Simulation summary

Mn4PdPtNi6 (C2/m) | GGA-PBEsol (remark: doubtful: it relaxed to a cell whose proportions differ from the given one's by over 8%) | net magnetization: 1.41 μB/atom
(010)-oriented ordered Hf0.25Zr0.5Ti0.25N surface (C2/m), 7.9 Å slab | GGA-PBEsol | DOS within ~0.2 eV of E_F: 0.513 states/eV per atom
Ga2B4As3Sb3 (P3m1), Va(Ga)⁰ center (next to 3 As and 1 Sb), 36-atom supercell | r²SCAN | mean outward relaxation of the nearest neighbours around the defect: -0.285 Å | max. displacement of host atoms: 0.356 Å
(10-10)-oriented Sr3P2 surface (P-3m1), 17.6 Å slab | r²SCAN | EA: 2.99 eV
CrAuF6 (R-3) | HSE06 | theoretical largest E_g near the Fermi energy: 3.237 eV | theoretical HOMO-LUMO energy gap ΔE_HL: 1.972 eV | largest atomic spin magnetic moment: 2.446 μB
GeSb2Se4 (R3m) | rev-vdW-DF2 | lattice parameter a: 4.022 Å | cell length c: 38.94 Å
(10-11)-oriented Tl2CrF6 surface (P-3m1), 10.4 Å slab | r²SCAN | EA: 6.73 eV
Ni3AgSn2Sb (Cm), (010) surface, 10.3 Å film | HSE06 (remark: doubtful: it includes the strain energy of another functional's geometry) | surface energy σ: 1.01 J/m^2
(100)-oriented HfNiGe2 surface (Pmn2_1), 5.8 Å slab | LDA | work function Φ: 4.44 eV
ordered ZrS1.75Se0.25, P(S) center (site 3 of 3) in a sheet, 1/21 substitution | HSE06 (remark: doubtful: the k-mesh, or the interpolation on it, may be too coarse) | work function Φ: 6.64 eV
Zr4Se3S (I4mm) | HSE06 (remark: doubtful: it includes the strain energy of another functional's geometry) | excess enthalpy over a mechanical mixture of P4/nmm ZrS and P4/nmm ZrSe: 10.64 meV atom⁻¹
La2Zr2GeO9 (C2/m), S(O) center (site 7 of 7), 1/18 substitution | AM05 (remark: doubtful: it includes the strain energy of another functional's geometry) | substitutional energy: 3.17 eV